Calculations on tetragonal ScGeInTe4 (space group #119) with PET-MAD-S 1.6 (machine-learned potential) yield a min. optical phonon freq. at Γ (imag. as negative) of -112.9 cm⁻¹.
With HSEsol, we obtain for trigonal ScCu2InO4 (space group #164) a calculated lowest direct band-gap energy E_dir of 2.801 eV.